Simulation summary

| Crystal | Space group | System | Method | Remark | Result |
|---|---|---|---|---|---|
| Ga₂Al₄AsSb₅ | No. 5 | Sb_Al⁰ center (next to 4 Sb), 36-site supercell | mBEEF | - | total magnetic moment per cell 0.001 μ_B; maximum atom-resolved spin moment 0.000 μ_B |
| Ni₂AgZnF₈ | No. 65 | Ag_Ni⁰ center, 24-site supercell | HISS | not the ground state | total magnetic moment per cell 5 μ_B; maximum atom-resolved spin moment 1.804 μ_B |
| InGaO₃ II | - | Fe_In center, substitution level 1/6 | DFT-PBEsol | - | total magnetic moment per cell 4.997 μ_B; maximum atom-resolved spin moment 4.042 μ_B |
| α-Bi₂Se₃ | - | Ta_Bi center, substitution level 1/14 | rVV10 | doubtful: the moment doesn't fit the electron count, so bands are partly filled on this k-mesh | total magnetic moment per cell 1.313 μ_B; maximum atom-resolved spin moment 0.478 μ_B |
| Al₂B₅N₇ | No. 8 | V_B⁰ center (site 1 of 3), 42-site supercell | optB88-vdW | - | total magnetic moment per cell 1 μ_B; maximum atom-resolved spin moment 0.430 μ_B |
| Y₆NiSn₂ | No. 189 | Ni_Sn⁰ center, 27-site supercell | GAM | doubtful | total magnetic moment per cell 0.003 μ_B |
| Ca₂MnSbO₆ | No. 12 | Mn_Ca⁰ center, 40-site supercell | DFT (LDA) | not the ground state | total magnetic moment per cell 21 μ_B; maximum atom-resolved spin moment 4.798 μ_B |
| NiZnGeO₄ | No. 63 | F_O center (2-fold site), substitution level 1/16 | DFT-r2SCAN | not the ground state; doubtful: the moment doesn't fit the electron count, so bands are partly filled on this k-mesh | total magnetic moment per cell 7.468 μ_B; maximum atom-resolved spin moment 1.673 μ_B |
| orthorhombic CuGeO₃ | No. 51 | Mn_Cu center, substitution level 1/6 | DFT-r2SCAN | not the ground state | total magnetic moment per cell 8.029 μ_B; maximum atom-resolved spin moment 3.442 μ_B |
| MgCe2Cu2 | P4/mbm | Ag substituting for Mg, 1 in 6 | MGGAC | doubtful: the cells may be in different spin or electronic states, so their differences needn't come from the stated change | total magnetic moment per cell 13.75 μ_B; maximum atom-resolved spin moment 1.040 μ_B |
| Ba₄As₂ClI | No. 10 | S_Cl center, substitution level 1/4 | r²SCAN+rVV10 | - | total magnetic moment per cell 1 μ_B; maximum atom-resolved spin moment 0.359 μ_B |
| HP3-SiS₂ | - | Re_Si center, substitution level 1/8 | LAK | - | total magnetic moment per cell 1 μ_B; maximum atom-resolved spin moment 0.751 μ_B; median energy of optical excitations 6.674 eV |